full-Heusler Co2ZrGa in Fm-3m, no. 225, (110) surface plane, d_slab = 4.2 Å / PBEsol / work function: 3.93 eV
CuO, (101) film, ~8 Å thick / PBE+U / work function: 5.40 eV